Task: estimate the DFT (r2SCAN) result for CdZnAs4 (F222).
Answer: elastic Debye temperature 252.3 K